Computed values

polar orthorhombic (Pca21) Hf0.5Zr0.5O2, (111) film at 0% biaxial strain, one quasi-random Hf16Zr16O64 cell, single domain, axis 1 the long one and 3 along the polarization as counted from fluorite | DFT-PBEsol (remark: not checked against measurements) | stiffness coefficient C44: 87 GPa | stiffness coefficient C55: 89 GPa | stiffness coefficient C66: 128 GPa
Er-doped polar orthorhombic ZrO₂ (Pca2₁) with Er on 6.25% of cation sites and charge-compensating vacancies on 1.56% of O sites, (111) thin film under +2% epitaxial strain, equal biaxial, one Zr₃₀Er₂O₆₃ SQS supercell, single-domain, Cartesian 1 along the longest lattice vector of the polar cell, 3 along +P with fluorite as the zero of polarization | DFT-r2SCAN (remark: not checked against measurements) | stiffness coefficient C44: 71 GPa | stiffness coefficient C55: 42 GPa | stiffness coefficient C66: 82 GPa
Tm-doped polar orthorhombic Hf₀.₅Zr₀.₅O₂ (Pca2₁) with Tm on 18.8% of cation sites and charge-compensating vacancies on 4.69% of O sites, fully relaxed (zero stress), one Hf₁₃Zr₁₃Tm₆O₆₁ SQS realization, single ferroelectric domain, Voigt axes 1 ∥ long lattice vector and 3 ∥ P counted from fluorite | DFT-HSE06 (remark: not checked against measurements; the polar phase is strongly distorted) | stiffness coefficient C44: 72 GPa | stiffness coefficient C55: 60 GPa | stiffness coefficient C66: 84 GPa
Mg-doped polar orthorhombic HfO₂ (Pca2₁) with Mg on 3.12% of cation sites and charge-compensating vacancies on 1.56% of O sites, (001) thin film under -3% epitaxial strain, equal biaxial, one Hf₃₁MgO₆₃ SQS supercell, single-domain, Cartesian 1 along the longest lattice vector of the polar cell, 3 along +P with fluorite as the zero of polarization | r2SCAN+rVV10 (remark: not checked against measurements) | stiffness coefficient C44: 96 GPa | stiffness coefficient C55: 107 GPa | stiffness coefficient C66: 153 GPa